Q: What does r²SCAN+rVV10 give for LiSrAsS4 (I-4)?
A: The V/N is 23 Å3/atom.